Computed values

When Pb₅SnS₃Te₃ (P3m1) (+2.4% uniaxial strain along [0001], other dimensions held) is calculated with DFT-r2SCAN, the hole mass (harmonic mean over directions) is 0.505 m_e, the energy relative to the unstrained cell is 2.480 meV/atom and the uniaxial stress, positive in tension is 1.008 GPa.
When ytterbium orthoarsenate (I4₁/amd) (-3% uniaxial strain along [001]) is calculated with MS2 (remark: 4f levels left out), the hole mass (harmonic mean over directions) is 2.672 m_e.
We ran DFT-r2SCAN on Pb₄SSe₂Te (C2/m) (remark: doubtful) and found that its hole mass (harmonic mean over directions) is 0.148 m_e.
When LuGaB2O6 (R-3) (+3% biaxial strain in the (0001) plane) is calculated with MVS, the hole mass (harmonic mean over directions) is 2.176 m_e.
We ran DFT (LDA) on C₁₈H₁₅NO₂ (P2₁) (at 1.5 GPa) and found that its hole mass (harmonic mean over directions) is 4.230 m_e.
When In4Ga2Se5S (P3m1) (at 6 GPa) is calculated with DFT (LDA), the hole mass (harmonic mean over directions) is 0.207 m_e.
We ran DFT-PBEsol on NaAgSe (Cmme) (on the lattice of NaAgS) (remark: doubtful) and found that its hole mass (harmonic mean over directions) is 0.841 m_e.
When NaBa₂Sr₂B₃N₆ (Fmmm) (on the lattice of NaSr2Pb2B3N6) is calculated with DFT-PBEsol, the hole mass (harmonic mean over directions) is 0.715 m_e.
When RbHg2AlTe4 (I222) is calculated with vdW-DF-cx, the hole mass (harmonic mean over directions) is 1.016 m_e.
We ran DFT-r2SCAN on CsCl₃ (R-3m) and found that its hole mass (harmonic mean over directions) is 2.154 m_e, its elastic constant C11 is 11.35 GPa, its elastic constant C12 is 8.45 GPa, its elastic constant C13 is 6.37 GPa and its elastic constant C33 is 11.04 GPa.
We ran SCAN+rVV10 on Rb₂TiWN₄ (I-4) (-1% biaxial strain in the (001) plane) and found that its hole mass (harmonic mean over directions) is 0.688 m_e.
We ran DFT-r2SCAN on Sn2Pb3S2Se3 (R3m) (remark: doubtful: the gap is so narrow that the bands may be inverted) and found that its hole mass (harmonic mean over directions) is 0.093 m_e.
When Au₂CdSiS₂Se₂ (C2) is calculated with DFT-PBEsol, the hole mass (harmonic mean over directions) is 0.575 m_e, the shear modulus (Hill average) is 9.16 GPa, the Young's modulus (Hill average) is 25.55 GPa, the Poisson's ratio (Hill average) is 0.395 and the longitudinal speed of sound in a polycrystal is 2.781 km/s.
We ran WC on GaAlPAs (P3m1) (+3% biaxial strain in the (0001) plane) and found that its hole mass (harmonic mean over directions) is 0.805 m_e, its energy relative to the unstrained cell is 20.56 meV/atom and its mean in-plane stress, positive in tension is 4.791 GPa.
We ran DFT-r2SCAN on SrPbNb₄O₁₂ (P2/m) (remark: doubtful) and found that its hole mass (harmonic mean over directions) is 2.168 m_e.
When barium indium oxide (P2₁/c) is calculated with DFT (LDA) (remark: doubtful), the hole mass (harmonic mean over directions) is 3.347 m_e.
When C₂Cl₃N (P2₁/c) (at 1.5 GPa) is calculated with GAM, the hole mass (harmonic mean over directions) is 3.086 m_e.
We ran DFT (LDA) on C12H14Cl4N4O2Pt (P-1) (at 3 GPa) (remark: doubtful) and found that its hole mass (harmonic mean over directions) is 3.958 m_e.
When C₁₄H₈Te₂ (P2₁/c) is calculated with HLE17, the hole mass (harmonic mean over directions) is 2.440 m_e.
We ran DFT-PBEsol on BaNiC₂O₆ (R-3m) (remark: not the ground state) and found that its hole mass (harmonic mean over directions) is 3.004 m_e and its largest spin moment on one atom is 1.625 μB.
We ran r2SCAN+rVV10 on Sn₂PtS₆ (P-3m1) and found that its hole mass (harmonic mean over directions) is 2.349 m_e.
When Ag₄SiGeS₆ (Cm) (at 4 GPa) is calculated with TPSS, the hole mass (harmonic mean over directions) is 0.887 m_e.
When scandium(III) phosphate (P6₂22) is calculated with DFT-r2SCAN (remark: doubtful), the hole mass (harmonic mean over directions) is 2.534 m_e.
We ran DFT-PBEsol on Ag₂AlF₅ (Immm) (remark: doubtful) and found that its hole mass (harmonic mean over directions) is 4.169 m_e.